Calculated properties

crystal  symmetry  theory  result
VMo₂Al  P4₂/mmc  DFT (r2SCAN)  states at the Fermi level 0.57 per eV per atom
Ba₂CoF₆  C2/m  hybrid DFT (HSE06)  calculated band gap 5.01 eV
Ca₂MgAsP  Cmc2₁  hybrid DFT (HSE06)  calculated band gap 2.04 eV
TiRh₄Zn₂Si  P4/mmm  DFT (r2SCAN)  electrons per atom (filled shells, Ti 3d) 2.8; band centre from the Fermi level (filled shells, Ti 3d) -3.09 eV; electrons per atom (filled shells, Rh 4d) 8.5; band centre from the Fermi level (filled shells, Rh 4d) -3.33 eV; electrons per atom (filled shells, Zn 3d) 10; band centre from the Fermi level (filled shells, Zn 3d) -7.72 eV